Computed values

RPBE run on NaAgZnO2 in I4mm, at 7.5 GPa finished: volume = 14.1 Å³/atom
DFT-PBEsol run on PbZrO3 in Amm2 finished: energy of formation = -2.55 eV/atom
PET-OMAD-S (machine-learned potential) run on cubic ordered Si0.375Ge0.625 in P-43m finished: shear modulus (Hill average) = 44.56 GPa, Young's modulus (Hill average) = 110.8 GPa, elastic constant C11 = 114.5 GPa, elastic constant C12 = 50.40 GPa, elastic constant C44 = 55.54 GPa, Poisson's ratio (Hill average) = 0.243
DFT-HSE06 run on SnGeSi2O8 in Immm finished: theoretical smallest direct gap = 4.528 eV
PBE+D3(BJ) run on monoclinic CrI2 in P21, -2% uniaxial strain along [100] finished: net moment = 0.00 μB/atom
PET-OMAD-S+D3(BJ) (machine-learned potential) run on orthorhombic In2N3Sc in Cmc21 (remark: without LO-TO splitting) finished: top optical phonon = 606 cm-1
MACE-MPA-0 (machine-learned potential) run on orthorhombic Al8Au3Ti in C222 (remark: without LO-TO splitting) finished: top optical phonon = 315 cm-1
DFT-r2SCAN run on BiGeInTe4, freestanding sheet (remark: doubtful) finished: ionization energy = 5.53 eV